DFT results

Compound & Symmetry & Functional & Bulk modulus [GPa] \\
\hline
Co4Ti3Mn & No. 229 & DFT (PBEsol) & 191 \\
BaMg2As2O8 & No. 148 & SevenNet-l3i5 (machine-learned potential) & 59 \\
K5AuBr4 & No. 12 & DFT (PBEsol) & 15 \\
ScTaO4 (scandium tantalate) & No. 14 & DFT (PBEsol) & 208 \\